First-principles data

gas-phase dissociation SnMeF2 → SnF2 + CH3 / CCSD(T)//ωB97X-D3(BJ) (remark: not checked against measurements) / BDE(0 K): 0.71 eV
the gas-phase dissociation TaClBr2 → TaBr2 + Cl / r²SCAN-D4//ωB97X-D3(BJ) (remark: not checked against measurements; a ground state's spin is unsure) / BDE(0 K): 4.82 eV
reaction SnCl2(OH2)(g) → SnCl2(g) + H2O(g) / ωB97M-V//ωB97X-D3(BJ) (remark: not checked against measurements) / BDE(0 K): 0.66 eV
reaction Fe(C2H4)(CO)3(g) → Fe(CO)3(g) + C2H4(g) / B2GP-PLYP-D3(BJ)//ωB97X-D3(BJ) (remark: not checked against measurements; a ground state's spin is unsure; spin-contaminated) / BDE(0 K): 0.85 eV
reaction CF3CHFCF3(g) → CF3CHF(g) + CF3(g), parent molecule: 1,1,1,2,3,3,3-heptafluoropropane / ωB97M-V//ωB97X-D3(BJ) (remark: not checked against measurements) / BDE(0 K): 4.01 eV
reaction (CF3)2CHOH(g) → (CF3)2COH(g) + H(g), parent molecule: hexafluoroisopropanol / PBE0-D3(BJ)//ωB97X-D3(BJ) (remark: not checked against measurements) / BDE(0 K): 3.86 eV
reaction PbCl3(g) → PbCl2(g) + Cl(g) / PBE0-D3(BJ)//ωB97X-D3(BJ) (remark: not checked against measurements) / BDE(0 K): 1.18 eV
the gas-phase dissociation AsH2(OiPr) → AsH(OiPr) + H / r²SCAN-D4//ωB97X-D3(BJ) (remark: not checked against measurements) / BDE(0 K): 2.83 eV